| crystal | space group | method | result |
|---|---|---|---|
| monoclinic S3SeSi2Y6 | C2/m, monoclinic | DFT (r2SCAN) | stiffness coefficient c44 78.5 GPa; stiffness coefficient c55 46.7 GPa; stiffness coefficient c66 45.1 GPa; stiffness coefficient c15 16.2 GPa; stiffness coefficient c25 -8.3 GPa; stiffness coefficient c35 -6.3 GPa |
| tetragonal C12H10CdN2O4 | I4122, tetragonal | r2SCAN+rVV10 | electron eff. mass (ab plane) 1.8 m_e; electron effective mass m_e* along the c direction 4.4 m_e |
| tetragonal FeIr9Rh2 | P4/mmm, tetragonal | DFT (r2SCAN) | volume scaling exponent of the magnetic moment 0.89; modulus of hydrostatic compression 336 GPa |
| tetragonal Al2Ir2La | P4/nmm, tetragonal | DFT (r2SCAN) | Fermi-level DOS projected onto La 5d orbitals (per eV per La atom) 0.49; Fermi-level DOS projected onto La 4f orbitals (per eV per La atom) 0.061; Fermi-level DOS projected onto Ir 5d orbitals (per eV per Ir atom) 0.29; Fermi-level DOS projected onto Al 3p orbitals (per eV per Al atom) 0.32 |
| tetragonal MnRh4Sn3Sr2 | P-4m2, tetragonal | DFT (r2SCAN) | EFG tensor eigenvalue V_zz for Sr 0.85 ×10²¹ V/m²; η of the EFG at Sr 0.72; modulus of the strontium nuclear quadrupole coupling e²Qq/h 6.23 MHz; highest nuclear quadrupole resonance frequency of strontium 0.993 MHz; EFG tensor eigenvalue V_zz for Mn 2.35 ×10²¹ V/m²; η of the EFG at Mn 0.00 |
| rhombohedral AlIn3O6 | R-3, rhombohedral | r2SCAN shifted to the HSE06 gap | refractive index in the long-wavelength limit 1.92; high-frequency dielectric constant 3.71; n at 589 nm 1.97; birefringence Δn at long wavelengths 0.015; optical anisotropy Δn (589 nm) 0.016; Abbe value 30 |
| hexagonal DyTc2 | P63/mmc, hexagonal | DFT (r2SCAN) | width of the photon-energy range with hyperbolic dispersion 0.00 eV; avg. Im ε_inter for λ from 800 to 2500 nm 68 |
| tetragonal O2S3Sb3 | I4/mmm, tetragonal | r2SCAN+rVV10 | EFG tensor eigenvalue V_zz for O -0.97 ×10²¹ V/m²; η of the EFG at O 0.80; modulus of the oxygen nuclear quadrupole coupling e²Qq/h 0.598 MHz; highest nuclear quadrupole resonance frequency of oxygen 0.163 MHz |